Calculated properties

We ran ωB97X-D3(BJ) on gas-phase ligand exchange between Ga(C₂H₅)₃ and SiCl(CH₃)₃ to form Ga(C₂H₅)₂Cl and Si(CH₂CH₃)(CH₃)₃ and found that its first reactant's reacting Ga–C bond length is 1.98 Å, its first-reactant Mayer bond order for the Ga–C bond that undergoes reaction is 1.01, its Hirshfeld charge of Ga in the first reactant is 0.50 e, its Si–Cl bond length (reacting bond, second reactant) is 2.08 Å, its BO_Mayer(Si–Cl) of the reacting bond in reactant 2 is 1.09 and its q(Si) (Hirshfeld, second reactant) is 0.39 e.